Simulation summary

Formula, Symmetry, Case, Theory, Remark, Result
hydroxylated bixbyite In2O3(111) with 3.4 bridging OH/nm², -, "reaction O-Sn(OMe)3* + H2O → O-Sn(OH)(OMe)2* + MeOH (co-reactant's ligand exchange; following O-H* + Sn(OMe)4 → O-Sn(OMe)3* + MeOH; the grafted Sn is bonded to two O of the surface), 1.78 nm² cell", transition-state theory on RPBE//r²SCAN+rVV10, r2SCAN+rVV10 missed its lab check on barriers; the barrier may be largely the molecule's release from another site, "lg(r/s⁻¹) per free surface site, gas → TS, 1 Torr, 300 °C 0.3; lg(r/s⁻¹) per free surface site, gas → TS, 1 Torr, 400 °C 0.5; common logarithm of the rate constant in s⁻¹ for the adsorbed reactant to cross the barrier at 100 °C 2.7; common logarithm of the rate constant in s⁻¹ for the adsorbed reactant to cross the barrier at 200 °C 4.7; common logarithm of the rate constant in s⁻¹ for the adsorbed reactant to cross the barrier at 300 °C 6.0; common logarithm of the rate constant in s⁻¹ for the adsorbed reactant to cross the barrier at 400 °C 6.9"
NiF2(110), -, "reaction Ni* + 2 F* + 2 NH3(g) → Ni vacancy + NiF2(NH3)2(g) at a top Ni atom (originally bonded to 5 F), 1.20 nm² cell", ωB97M-V//r²SCAN+rVV10, not checked against measurements; a structure isn't fully relaxed; another spin state is close in energy, overall ΔE per removed atom 3.33 eV
crystalline InAs (F-43m) containing 6.25 Ca_In impurities per hundred In sites (1.1×10²¹ cm⁻³), -, "periodic array of neutral dopants, at the undoped r2SCAN+rVV10 lattice, no spin-orbit coupling", TASK on r²SCAN geometries, not checked against measurements, distance of the Fermi level below the top of the valence band when as many holes are added to the undoped host's rigid bands 0.292 eV; Fermi-level density of states N(EF) for the same number of holes in rigid host bands 6.1e+21 per eV per cm³
interstitial Cl in amorphous Ga-Zn oxide (Ga:Zn = 1:1), -, mean over sites, r²SCAN + transition-state theory, a learned potential made the glass; not checked against measurements; a lower hop is often missed; one hop doesn't show how mobile it is, "log10 of the lowest-barrier hop rate per second, charge -1, Cl moving to another site, at 100 °C -5.0; log10 of the lowest-barrier hop rate per second, charge -1, Cl moving to another site, at 250 °C 0.1; log10 of the lowest-barrier hop rate per second, charge -1, Cl moving to another site, at 400 °C 2.9"
Ti2N, P42/mnm, "boron trapped by the nitrogen vacancy, B next to 6 Ti", r²SCAN+rVV10 on rescaled r²SCAN geometries, not checked against measurements, "Eb of interstitial B to the vacancy (no ZPE, Eb > 0 for attraction) 1.92 eV; Eb(B–vacancy) for interstitial B (positive = bound, incl. r²SCAN ZPE) 1.92 eV"
vitreous WO3, -, "reaction W-O + NH3 → W-NH2 + H-O of one molecule with one W-O bond, lowest found in a search over such bonds", PBE0-D3(BJ) on r²SCAN+rVV10 geometries, "the same calculation in r2SCAN+rVV10 missed its lab check on reaction energies; a learned potential made the glass; its cells are open ones, with large voids; the search is unsure in glasses with a metal", "energy of reaction from the separated gas molecule and glass, negative when energetically favored -0.96 eV"
amorphous SiO2 with an OH coverage of 4.1 nm⁻², -, "etch step (*O)3Si(OH) + HF(g) → (*O)2SiF(OH) + *OH (HF breaking the Si-O back bond, with a neighbouring group of the surface as the proton's relay), at a site where one Si atom starts bonded to O at 1.60, O at 1.63, O at 1.64, O at 1.64 Å, 1.45 nm² cell", r²SCAN+rVV10, "not checked against measurements; one patch of a glass that a learned potential made; one site of one small amorphous model; the surface is metastable, as it has a lower form", "reaction energy ΔEr from the isolated reactants to the product 0.07 eV; reaction energy from the separated reactants to the product, at the best site found -1.68 eV"
β-Si3N4(0001) carrying 6.0 F nm⁻² and 6.0 NH nm⁻², -, "Ta atom (bonded to 5 Cl, and to F of the surface) of intact adsorbed TaCl5, coverage 0.67 per nm²", PBEsol ΔSCF on r²SCAN+rVV10 geometries, "its lab check passed, but had no case like this; its calibration, in a metal, may not carry over; less sure, as electrons probably drifted into a level that the hole pulls down; less sure for a transition metal in a compound", "EB(Ta 4f7/2) (adsorbate-free surface E_vac = 0, calibrated to one experimental line) 32.15 eV"
free-standing (-111) slab of monoclinic (P21/c) ZrO2 with 6 cation layers, -, "with 2 H2O taken up on each face, doped with 1 Sr for Zr and 1 O vacancy per 44 Å² cell, dopants in the second cation layer", r²SCAN+rVV10, this method missed its lab check, energy of segregation from the centre of the film (negative if favourable) -0.211 eV per Sr
reaction Rh(EtCp)(chd)* + H* → Rh(chd)* + EtCpH* on Rh(211), -, "EtCpH: 1-ethylcyclopentadiene, chd: 1,3-cyclohexadiene", rev-vdW-DF2, "this method puts whole depositions too far uphill; an adsorbate's ring lies on the surface, and has nearly left its metal", reaction energy with each species adsorbed separately -1.31 eV
a-InZnO (In:Zn = 1:1), -, "O atom (neighbours In at 2.08 Å (which has 6 O), In at 2.15 Å (6 O), In at 2.17 Å (6 O), In at 2.59 Å (6 O)), defect-free, quenched sample 5, 1 eV broadening, energy scale calibrated to ZnO's measured peak", LAK with a full core hole on r²SCAN geometries, such values missed their lab check; a learned potential made the glass, oxygen K-edge XAS onset (0.25 Mb cross-section threshold) 531.15 eV; O K-edge XAS centroid (528–548 eV) 538.20 eV; 1st peak energy in O K-XANES (of 4 peaks) 532.7 eV; energy of the 2nd of 4 maxima in the oxygen K-edge X-ray absorption spectrum 537.8 eV; position of the 3rd of 4 oxygen K-edge X-ray absorption peaks 544.1 eV; position of the 4th of 4 absorption peaks at the O K edge 546.7 eV
Al(111) (clean), -, "band of the bend of CH bonded to two C (mixed with the C-C stretch of CH bonded to two C; bend of CH bonded to two C and Ru; the 3rd highest in wavenumber of 6 such; one mode per cell) at the reacting site after the step RuCp2 → Ru(C5H5)* + C5H5*, 1.1 nm² cell", r²SCAN+rVV10, not checked against measurements; the product may have lower forms, per-cell infrared absorption intensity for light polarized normal to the surface 0.0 km/mol
amorphous Ga2O3, -, "O atom (neighbours Ga at 1.83 Å (which has 4 O), Ga at 1.85 Å (4 O), Ga at 2.01 Å (5 O)), defect-free, quenched sample 8, 1 eV broadening, energy scale calibrated to ZnO's measured peak", LAK with a full core hole on r²SCAN geometries, such values missed their lab check; a learned potential made the glass, oxygen K-edge XAS onset (0.25 Mb cross-section threshold) 533.01 eV; O K-edge XAS centroid (528–548 eV) 538.91 eV; 1st peak energy in O K-XANES (of 2 peaks) 534.8 eV; energy of the 2nd of 2 maxima in the oxygen K-edge X-ray absorption spectrum 538.6 eV
amorphous In-Ga-Zn-O (In:Ga:Zn = 1:3:2), -, "O atom (bonded to 2 Ga and 1 Zn; 2.06 Å from the defect) at an O vacancy holding two H (charge +2; as one H on metal and a hydroxyl; the missing O was bonded to 1 Ga and 3 Zn; nearest metals Zn at 1.8 Å, Zn at 1.9 Å, Ga at 2.2 Å, Zn at 2.9 Å and Ga at 3.3 Å)", LAK on r²SCAN geometries, such values missed their lab check; a learned potential made the glass, ¹⁷O quadrupole coupling constant (C_Q) 4.39 MHz
V_N–H complex near the HfO2/GaN(0001) interface, -, "1.5 Å into the GaN from interface 1, the Ga face, (0001), of GaN against HfO2", HSE06, one site in one model; its depth differs with its charge, "total spin magnetic moment (q = -2) 0.00 μ_B; nearest-neighbour distance of the H atom (H–Ga), q = -2 1.849 Å; IAO-based partial atomic charge on H at total charge -2 -0.20 e"
wurtzite AlN, P63mc, "Ca on Al's site next to Zn on Al's site, in its lowest form at each charge", DD-r²SCAN, not checked against measurements, "lowest principal value of the force dipole tensor at defect charge q = -1, Fermi level at the top of the valence band (positive when it dilates the crystal) 11.4 eV; elastic dipole P_mid (intermediate eigenvalue, positive for outward expansion of the crystal), charge -1, EF = VBM 27.9 eV; highest principal component of the elastic dipole tensor, P_max (charge state -1, Fermi level at the valence band maximum, positive for expansion of the host) 28.0 eV"
Al2Sc, Fd-3m, "free-standing 1.96 nm thick (111) film, 17 atomic layers, both faces Al-terminated and cut 1.64 Å above the next Sc layer, 300 K, current along [10-1], by projection on atomic spheres", r2SCAN, -, "ballistic conductance projected onto layer 13 from the top (Al), normalised to the total 2.5 %; ballistic conductance projected onto layer 14 from the top (Sc), normalised to the total 11.1 %; ballistic conductance projected onto layer 15 from the top (Al), normalised to the total 0.7 %; ballistic conductance projected onto layer 16 from the top (Sc), normalised to the total 10.4 %; ballistic conductance projected onto layer 17 from the top (Al), normalised to the total 3.7 %"
TaC, Fm-3m, "Sn impurity, rich limits set by the pure elements or spontaneous vacancies, ignoring other compounds", PBEsol on r²SCAN geometries, not checked against measurements, "Q_int (equilibrium, Ta-rich, from the most stable site) 12.22 eV; Q_int (equilibrium, C-rich, from the most stable site) 12.65 eV"
Mo(110) (clean), -, "band of the Mo-F stretch of F bonded to Mo and W (4 modes per cell) at the reacting site after the step WF6 → WF5* + F*, 1.1 nm² cell", PBEsol, such values missed their lab check in r2SCAN+rVV10; the product may have lower forms, intensity-weighted average harmonic wavenumber 347 cm⁻¹
perovskite BaTiO3 with 1 Bi for Ba and 1 Sc for Ti in 8 formula units, -, "one quasi-random cell, stress-free, space group R3m, pseudocubic axes a ≤ b ≤ c", PBEsol, not checked against measurements; includes local shifts around the defects, mean Ti polar displacement ⟨ua⟩ 0.110 Å; mean Ti polar displacement ⟨ub⟩ 0.110 Å; c component of the average Ti polar displacement 0.110 Å
the gas-phase dissociative ionization e⁻ + InMe2(tBu) → InMe2⁺ + tBu + 2 e⁻, -, -, CCSD(T)//ωB97X-D3(BJ), not checked against measurements, minimum energy thermochemically required for the reaction at 0 K 8.15 eV
"ZrO2 (polar orthorhombic, No. 29) doped with Ge and Ce on 3.12% and 3.12% of the cation sites respectively", -, "stress-free, one quasi-random Zr30GeCeO64 cell", r²SCAN+rVV10, not checked against measurements, unit-cell parameter a 5.287 Å; b lattice parameter 5.064 Å; cell length c 5.091 Å
Dy2O3, Ia-3, "Si on O's site, with chemical potentials relative to the elements of 0 eV for Si and 0 eV for O", r²SCAN with HSE06 band edges, the guest's 4f shell is frozen; not checked against measurements, E_form at the VBM (q = +3) -1.72 eV
a-Al2O3/a-In3GaZn2O8 stack, -, Ga atom (bonded to 4 O at 1.80 to 1.91 Å; 2.5 Å from the defect's centre; 0.5 Å into the amorphous In3GaZn2O8 from the interface) at an O vacancy with added F (charge +1; 1.8 Å into the amorphous Al2O3 from the interface) in a stack, PBEsol ΔSCF on HSE06 geometries, atoms' shifts narrowly missed their lab check; one small model of the interface; includes a wider rearrangement of the stack, "Ga 2p BE shift (reference: mean peak position inside the amorphous In3GaZn2O8, defect absent) 0.26 eV; gallium 2p chemical shift excluding final-state screening, referred to the average photoemission line inside the amorphous In3GaZn2O8 film without the defect 0.09 eV; core-hole relaxation contribution to the Ga 2p chemical shift vs. the defect-free a-In3GaZn2O8 interior average 0.17 eV"